Q: What does MPB, on r²SCAN give for orthorhombic Sn7Ti3O20 (space group #65) (gap: own, wavelength: 633, height: 127)?
A: The smallest centre-to-centre separation of a waveguide pair at λ = 633 nm is 828 nm.